Compound & Space group & Functional & Bulk elastic modulus [GPa] \\
\hline
Li$_8$Na$_4$Hg$_3$Pb & Pm-3m, cubic & PET-OMat-S (machine-learned potential) & 20 \\